First-principles data

the aqueous cleavage of the Si-O bond of Si(OH)F2-OSiH3 (a cluster model of SiO2) by water (helped by HF), 3 further explicit waters, etchant at 1 mol/L, associative path; ωB97M-V/SMD//B3LYP-D4 (remark: this method missed its lab check); electronic energy of INT3 (adduct) relative to the separated reactants: -19.2 kJ/mol; ΔE_el(separated reactants → TS4, Si–O scission): -14.7 kJ/mol; electronic energy ΔE of the product complex referenced to the free reactants: -28.0 kJ/mol
NH2O⁻-mediated Si–O bond scission in the SiO2 model cluster SiF3-OSi(OH)3 in water, 3 added explicit waters, c(etchant) = 1 mol/L, along the associative path; ωB97M-V/SMD//B3LYP-D4 (remark: this method missed its lab check); electronic energy of INT3 (adduct) relative to the separated reactants: -187.4 kJ/mol; electronic energy of the fourth transition state relative to the separated reactants (Si-O breaks and H transfer): -126.9 kJ/mol; electronic energy ΔE of the product complex referenced to the free reactants: -167.0 kJ/mol
Si–N bond-breaking reaction between OH⁻ and a cluster mimicking silicon nitride (Si(NH2)3-NHSi(OH)3) under aqueous conditions, 3 added explicit waters, c(etchant) = 1 mol/L, along the associative path; ωB97M-V/SMD//B3LYP-D4 (remark: this method missed its lab check); electronic energy of INT3 (adduct) relative to the separated reactants: -103.3 kJ/mol; relative electronic energy of the H-transfer transition state TS4 (separated reactants as zero): -84.9 kJ/mol; ΔE_elec of adduct IM4 relative to the isolated reactants: -89.0 kJ/mol; electronic energy of the fifth saddle point (breaking of the silicon–nitrogen bond) measured from the separated-reactant limit: -76.2 kJ/mol; electronic energy ΔE of the product complex referenced to the free reactants: -151.8 kJ/mol
Si–N bond cleavage in the silicon nitride cluster model SiF3-NHSiH3 by HF with acetic acid in aqueous solution, associative reaction path, 1 M etchant as a preformed complex, 3 added explicit waters; ωB97M-V/SMD//B3LYP-D4 (remark: this method missed its lab check); electronic energy of INT3 (adduct) relative to the separated reactants: -136.6 kJ/mol; electronic energy of the fourth transition state relative to the separated reactants (Si-N breaks and H transfer): -78.5 kJ/mol; electronic energy ΔE of the product complex referenced to the free reactants: -133.1 kJ/mol
aqueous cleavage of the B-N bond of B(OH)2-NHB(NH2)2 (a cluster model of boron nitride) by F⁻, 3 added explicit waters, c(etchant) = 1 mol/L, along the associative path; ωB97M-V/SMD//B3LYP-D4 (remark: this method missed its lab check); electronic energy of INT3 (adduct) relative to the separated reactants: -1.2 kJ/mol; ΔE_el(separated reactants → TS4, B–N scission): 0.9 kJ/mol; electronic energy ΔE of the product complex referenced to the free reactants: -72.5 kJ/mol
Zr–O bond cleavage in Zr(OH)2F-OZr(OH)3 (a cluster model of ZrO2) by HF together with H3O⁺ in aqueous solution, microsolvated by 3 additional H2O, c(preassociated etchant) = 1 mol/L, entering ligand first adds to the metal center; ωB97M-V/SMD//B3LYP-D4 (remark: this method missed its lab check; includes the metal's uptake of water; the metal may hold too few waters; forms with a further bridge, which can be much lower, were left out); electronic energy of the third intermediate relative to the separated reactants (with the bond whole and a new group other than water on the metal): -219.7 kJ/mol; ΔE_el(separated reactants → TS4, Zr–O scission): -206.1 kJ/mol; electronic energy ΔE of the product complex referenced to the free reactants: -230.8 kJ/mol
the aqueous cleavage of the Si-O bond of Si(NH2)3-OSiH3 (a cluster model of silicon oxynitride) by acid hydrolysis with H3O⁺, 3 further explicit waters, etchant at 1 mol/L, associative path; ωB97M-V/SMD//B3LYP-D4 (remark: this method missed its lab check); electronic energy of INT3 (adduct) relative to the separated reactants: -201.2 kJ/mol; electronic energy of the fourth transition state relative to the separated reactants (2 H transfers): -90.8 kJ/mol; ΔE_elec of adduct IM4 relative to the isolated reactants: -106.9 kJ/mol; electronic energy of the fifth saddle point (breaking of the silicon–oxygen bond) measured from the separated-reactant limit: -97.6 kJ/mol; electronic energy ΔE of the product complex referenced to the free reactants: -162.4 kJ/mol
Si-N bond-breaking reaction in wet etching of silicon nitride (modeled as a Si(NH2)3-NHSiH3 cluster) by aqueous HF2⁻ with NH4⁺, associative reaction path, 1 M etchant as a preformed complex, 3 added explicit waters; ωB97M-V/SMD//B3LYP-D4 (remark: this method missed its lab check); electronic energy of INT3 (adduct) relative to the separated reactants: -72.6 kJ/mol; ΔE_el(separated reactants → TS4, Si–N scission): -58.6 kJ/mol; electronic energy ΔE of the product complex referenced to the free reactants: -123.3 kJ/mol
HF attack on a Si(OSiH3)F2-OSiH3 cluster representing SiO2 with Si–O bond rupture in aqueous medium, 4 added explicit waters, c(etchant) = 1 mol/L, along the associative path; ωB97M-V/SMD//B3LYP-D4 (remark: this method missed its lab check); electronic energy of INT3 (adduct) relative to the separated reactants: -56.6 kJ/mol; ΔE_el(separated reactants → TS4, Si–O scission): -35.8 kJ/mol; electronic energy ΔE of the product complex referenced to the free reactants: -52.3 kJ/mol
the aqueous cleavage of the Si-N bond of Si(OH)3-NH2 (a cluster model of silicon nitride) by F⁻, 3 further explicit waters, etchant at 1 mol/L, associative path; ωB97M-V/SMD//B3LYP-D4 (remark: this method missed its lab check); electronic energy of INT3 (adduct) relative to the separated reactants: -60.3 kJ/mol; ΔE_el(separated reactants → TS4, Si–N scission): -47.6 kJ/mol; electronic energy ΔE of the product complex referenced to the free reactants: -81.6 kJ/mol
the aqueous cleavage of the Si-O bond of SiF2-O in the ring SiF2O(SiH2O)4 (a cluster model of SiO2) by water, 3 further explicit waters, in pure water, associative path; ωB97M-V/SMD//B3LYP-D4 (remark: this method missed its lab check); electronic energy of INT3 (adduct) relative to the separated reactants: -18.8 kJ/mol; ΔE_el(separated reactants → TS4, Si–O scission): -17.8 kJ/mol; electronic energy ΔE of the product complex referenced to the free reactants: -24.9 kJ/mol
Si-O bond-breaking step in wet etching of SiO2 (modeled by the SiF3-OSi(OSiH3)3 cluster) by liquid water, in neat water with 3 additional explicit waters, associative route; ωB97M-V/SMD//B3LYP-D4 (remark: this method missed its lab check); electronic energy of INT3 (adduct) relative to the separated reactants: -41.9 kJ/mol; ΔE_el(separated reactants → TS4, Si–O scission): -35.6 kJ/mol; electronic energy ΔE of the product complex referenced to the free reactants: -44.0 kJ/mol
the aqueous cleavage of the In-O bond of In(OH)2(H2O)-OIn(OH)2(H2O) (a cluster model of In2O3) by H3PO4, 3 further explicit waters, etchant at 1 mol/L, a path on which the metal first binds the new group; ωB97M-V/SMD//B3LYP-D4 (remark: this method missed its lab check; includes the metal's uptake of water; the metal may hold too few waters; forms with a further bridge, which can be much lower, were left out); electronic energy of the third intermediate relative to the separated reactants (with the bond whole and a new group other than water on the metal): -187.8 kJ/mol; ΔE_el(separated reactants → TS4, In–O scission): -157.0 kJ/mol; electronic energy ΔE of the product complex referenced to the free reactants: -163.1 kJ/mol
H3PO4 attack on a Si(NH2)3-NHSi(CH3)3 cluster representing SiCN with Si–N bond rupture in aqueous medium, 3 added explicit waters, c(etchant) = 1 mol/L, along the associative path; ωB97M-V/SMD//B3LYP-D4 (remark: this method missed its lab check); electronic energy of INT3 (adduct) relative to the separated reactants: -150.3 kJ/mol; relative electronic energy of the H-transfer transition state TS4 (separated reactants as zero): -133.2 kJ/mol; ΔE_elec of adduct IM4 relative to the isolated reactants: -155.0 kJ/mol; electronic energy of the fifth transition state relative to the separated reactants (H transfer): -140.1 kJ/mol; relative electronic energy of adduct IM5 (separated reactants as zero): -151.8 kJ/mol; electronic energy of the sixth transition state relative to the separated reactants (Si-O forms): -115.9 kJ/mol
Si-N cleavage reaction in the SiN_x wet etch by aqueous H2SO4 (model cluster Si(NH2)2F-NHSiH3), associative reaction path, 1 M etchant as a preformed complex, 3 added explicit waters; ωB97M-V/SMD//B3LYP-D4 (remark: this method missed its lab check); electronic energy of INT3 (adduct) relative to the separated reactants: -165.4 kJ/mol; electronic energy of the fourth transition state relative to the separated reactants (Si-O forms): -144.9 kJ/mol; ΔE_elec of adduct IM4 relative to the isolated reactants: -151.1 kJ/mol; electronic energy of the fifth transition state relative to the separated reactants (H transfer): -150.9 kJ/mol; relative electronic energy of adduct IM5 (separated reactants as zero): -171.3 kJ/mol; electronic energy of the sixth transition state relative to the separated reactants (3 H transfers): -144.0 kJ/mol
aqueous cleavage of the Si-N bond of Si(NH2)2(OH)-NHSiH3 (a cluster model of silicon nitride) by NH2OH (by its O), 3 added explicit waters, c(etchant) = 1 mol/L, along the associative path; ωB97M-V/SMD//B3LYP-D4 (remark: this method missed its lab check); electronic energy of INT3 (adduct) relative to the separated reactants: -40.2 kJ/mol; ΔE_el(separated reactants → TS4, Si–N scission): -27.8 kJ/mol; electronic energy ΔE of the product complex referenced to the free reactants: -95.8 kJ/mol